DFT results

Q: What does DFT (r2SCAN) give for CaRuSi (No. 129) (remark: metallic, and in good metals electrons carry most of the heat)?
A: The bulk/shear modulus ratio is 1.51, the longitudinal acoustic velocity is 5.40 km s⁻¹, the speed of sound (transverse waves) is 3.20 km s⁻¹, the average sound velocity is 3.55 km s⁻¹, the Debye temperature (Θ_D) is 389 K and the minimum phonon thermal conductivity is 0.89 W/(m·K).

Task: estimate the DFT (r2SCAN) result for AgCu3S2 (No. 72).
Answer: bulk/shear modulus ratio 9.37, longitudinal acoustic velocity 3.53 km s⁻¹, speed of sound (transverse waves) 1.08 km s⁻¹, average sound velocity 1.23 km s⁻¹, Debye temperature (Θ_D) 137 K and minimum phonon thermal conductivity 0.44 W/(m·K)

Q: What does DFT (r2SCAN) give for CaCrO4 (No. 63)?
A: The bulk/shear modulus ratio is 2.29, the longitudinal acoustic velocity is 5.60 km s⁻¹, the speed of sound (transverse waves) is 2.94 km s⁻¹, the average sound velocity is 3.29 km s⁻¹, the Debye temperature (Θ_D) is 410 K and the minimum phonon thermal conductivity is 1.1 W/(m·K).

Q: What does r2SCAN+rVV10 give for Cd(OH)Cl (No. 186)?
A: The bulk/shear modulus ratio is 2.74, the longitudinal acoustic velocity is 4.04 km s⁻¹, the speed of sound (transverse waves) is 2.00 km s⁻¹, the average sound velocity is 2.25 km s⁻¹, the Debye temperature (Θ_D) is 273 K and the minimum phonon thermal conductivity is 0.74 W/(m·K).